DFT results

1. tetragonal Li2AcBS4 (I-42m): r²SCAN m_h* (harmonic average over directions) 0.790 m_0
2. 4H-carborundum, substitutional beryllium on the silicon site (Be_Si) (site 1 of 2), 1/36 substitution: SOGGA (remark: doubtful: it includes the strain energy of another functional's geometry) ΔE_sub 3.87 eV
3. monoclinic barium calcium tungsten oxide (010) surface (C2/m), 11.8 Å thick film: WC VBM depth below vacuum 4.82 eV
4. cubic Mo3Rh (Pm-3n): PBEsol+DMFT largest paramagnetic-state d-shell local moment at long times 0.141 μ_B, instantaneous d-shell moment (maximum over sites) 1.782 μ_B, effective mass enhancement 1.167
5. Mg3Sc3Rh2 (P-62m): r²SCAN a-axis lattice constant 7.510 Å, unit-cell parameter c 3.241 Å
6. monoclinic ordered Sc1.5In0.5HfN3 (Pm), neutral scandium antisite on the hafnium site (Sc_Hf) (site 1 of 2), calculated in a cell of 24 atoms: HSE mean density of states in a window of roughly ±0.4 eV centred on E_F 0.136 states/eV per atom
7. CuIn2Bi2 (C2/c), neutral In-on-Bi antisite, 30-atom cell, from the pure elements: PET-OMAD-S (machine-learned potential) defect formation energy -0.08 eV
8. tetragonal BeZn3S4 (I-42m): GGA-PBEsol Debye temperature from elastic wave velocities 411.4 K